{"compound": "amorphous InGaZnO4 cooled from the melt at 270 K/ps", "system": "Zn atom (bonded to 4 O; 3.24 Å from the defect) at interstitial H (charge -1; as a hydroxyl; nearest metals Zn at 2.5 Å, Ga at 2.6 Å, Zn at 2.6 Å, Ga at 2.8 Å and In at 2.8 Å)", "method": "r2SCAN meta-GGA", "remark": "such values missed their lab check; a learned potential made the glass; it may ionize in a larger cell; metals trap two of the electrons, and in HSE06 such forms are almost never as stable as charge +1", "⁶⁷Zn quadrupole coupling C_Q (eQV_zz/h) [MHz]": -28.4, "η (EFG)": 0.61}